Simulation summary

| Formula | Space group | System | Functional | Remark | Result |
|---|---|---|---|---|---|
| CuAuTa | P-6m2 | - | HSE06 | - | elastic constant C13 103.2 GPa; elastic constant C33 410.2 GPa; elastic constant C44 47.48 GPa; Poisson's ratio (Hill average) 0.320; longitudinal speed of sound in a polycrystal 4.344 km/s; transverse speed of sound in a polycrystal 2.234 km/s |
| NaLa2TaO6 | P21/c | -1.6% biaxial strain in the (010) plane | SG4 | - | volume 13.5 Å³ per atom |
| GaAg3Mg4 | P4/mmm | - | HSE06 | - | density of states within about 0.2 eV of the Fermi level 0.266 states/eV per atom |
| SnTiS2Se2 | Imm2 | - | PBEsol+DMFT | - | largest lasting moment of a d shell in the paramagnet 0.000 μB; largest instantaneous moment of a d shell 1.430 μB |
| ordered Sc0.5In0.5N | R-3m | -0.75% biaxial strain parallel to (0001) | PBEsol | - | volume 11.7 Å³ per atom |
| Cr2WV | Fm-3m | - | r²SCAN | - | volume 12.9 Å³ per atom |
| HfSr2O4 | Pbam | - | PBEsol | without LO-TO splitting | highest zone-center phonon frequency 631 cm⁻¹ |
| RuTiSr2O6 | Fm-3m | - | HSE06 | - | formation energy -2.57 eV per atom |